At the SevenNet-l3i5 (machine-learned potential) level, SeTe2Zn3 (P6_3mc, hexagonal) shows a mean atomic volume of 28 Å3/atom.